HSE06 hybrid DFT run on Rb2PuCl6 (P6_3mc, hexagonal) finished: calculated band gap = 2.8 eV